formula, case, theory, remark, result
a-InGaZnO₄ obtained at a quenching rate of 270 K ps⁻¹, metal atom (of those within 4 Å) whose 1s level changes most at interstitial H (charge +1), LAK ΔSCF on r²SCAN geometries, not checked against measurements; a learned potential made the glass; some sites include a lasting rearrangement of the glass, 1σ width of the Ga 2p core-level shift (CLS) distribution for the 12 sites where that species is Ga 0.22 eV; 1σ width of the In 3d core-level shift (CLS) distribution for the 8 sites where that species is In 0.25 eV; 1σ width of the Zn 2p core-level shift (CLS) distribution for the 12 sites where that species is Zn 0.31 eV
amorphous Ga-Zn oxide (Ga:Zn = 5:1), nearest metal to an H on metal at an O vacancy holding one H (charge -1; with two electrons trapped on metals), LAK ΔSCF on r²SCAN geometries, not checked against measurements; a learned potential made the glass; most sites are probably less stable than at charge +1, 1σ width of the Ga 2p core-level shift (CLS) distribution for the 4 sites where that species is Ga 0.22 eV